Crystal, Space group, Case, Functional, Remark, Surface energy [J/m²], experiment
InAuCuSb, P3m1, "(11-20) slab, t_film = 8.6 Å", DFT (PBE), -, 0.66, -
LiAl3, I4/mmm, "(100) slab, t_film = 8.1 Å", PET-MAD-S 1.6 (machine-learned potential), -, 0.98, -
NbVC, P3m1, "(11-20) slab, t_film = 6.0 Å", SevenNet-l3i5 (machine-learned potential), -, 2.94, -
cubic BAs, F-43m, "(110) surface, 5.1 Å film", DFT (PBEsol), doubtful: it includes the strain energy of another functional's geometry, 1.69, -
B20 CoSi, -, "(001) slab, t_film = 8.8 Å", PET-OMat-S (machine-learned potential), -, 1.90, -
ZrRuN2, R-3m, "(11-20) slab, t_film = 9.9 Å", DFT (PBEsol), -, 3.07, -
TaNbP2, Pc, "(010) surface, 14.1 Å film", r2SCAN meta-GGA, -, 2.32, -
RbLaF4, R-3m, "(11-20) slab, t_film = 8.3 Å", PBEsol+D3(BJ), -, 0.65, -
GaAlN2, P3m1, "(11-20) slab, t_film = 7.9 Å", vdW-DF, doubtful: it includes the strain energy of another functional's geometry, 2.13, -
LaAgOS, P4/nmm, "(100) slab, t_film = 4.0 Å", PBE+D3(BJ), doubtful: it includes the strain energy of another functional's geometry, 1.05, -
InGa2Al2Sb5, R3m, "(11-20) surface, 8.8 Å film", DFT (PBEsol), -, 0.53, -
FeNiGeSi, P21, "(100) slab, t_film = 13.6 Å", SevenNet-0 (machine-learned potential), -, 0.73, -
ZrTi2N3, Immm, "(010) slab, t_film = 8.8 Å", PET-OMAD-S (machine-learned potential), -, 1.31, -
SiGeO4, Cmmm, "(010) slab, t_film = 6.2 Å", PET-OMAD-S (machine-learned potential), -, 0.89, -
TiMoC2, R-3m, "(11-20) surface, 7.6 Å film", r2SCAN meta-GGA, -, 3.17, -
SnGeSb2Te5, Cm, "(010) slab, t_film = 12.4 Å", PET-MAD-S 1.6 (machine-learned potential), -, 0.11, -
Si3CGe2, P3m1, "(11-20) surface, 7.3 Å film", DFT (PBEsol), -, 0.71, -
BaSeO4, Pnma, "(100) slab, t_film = 4.6 Å", DFT (PBE), -, 0.31, -
PdNiGe2, Pmn21, "(100) slab, t_film = 5.3 Å", DFT (PBEsol), -, 1.42, -
MgO, -, "(110) slab, t_film = 4.5 Å", r2SCAN meta-GGA, -, 2.61, MgO (Fm-3m): mean surface energy = 1 J/m² (298 K)
InGaNSb, P3m1, "(11-20) slab, t_film = 7.7 Å", PET-OMat-S (machine-learned potential), -, 0.12, -
Ni2GaSb, Pmn21, "(100) slab, t_film = 3.7 Å", DFT (PBE), doubtful: it includes the strain energy of another functional's geometry, 0.88, -
B11 ZrAg, P4/nmm, "(001) surface, 19.6 Å film", rev-vdW-DF2, doubtful: it includes the strain energy of another functional's geometry, 2.52, -
CoNiGe2, Pmn21, "(010) slab, t_film = 5.3 Å", r2SCAN meta-GGA, -, 2.29, -
hexagonal Y2O3, P-3m1, "(11-20) slab, t_film = 7.3 Å", DFT-LDA, -, 1.77, "Y2O3 (cubic, Ia-3): mean surface energy = 1.66 J/m² (surface enthalpy)"
Ir4Cd, R-3m, "(10-11) slab, t_film = 9.5 Å", PET-OMAD-S (machine-learned potential), -, 2.28, -
In4GaP5, Imm2, "(100) surface, 6.1 Å film", DFT (PBEsol), -, 0.75, -
InGa2AlSb4, R3m, "(11-20) slab, t_film = 8.8 Å", DFT (PBEsol), -, 0.50, -
TiCoNiSi6, I4mm, "(100) surface, 5.5 Å film", PET-OMat-S (machine-learned potential), -, 1.42, -
SrAu2, P6/mmm, "(11-20) slab, t_film = 9.6 Å", WC, doubtful: it includes the strain energy of another functional's geometry, 1.04, -
InGaN2, Pmc21, "(010) slab, t_film = 5.8 Å", MACE-MPA-0+D3(BJ) (machine-learned potential), -, 1.58, -
HfZr3, P-6m2, "(11-20) slab, t_film = 9.5 Å", DFT (PBEsol), -, 1.87, -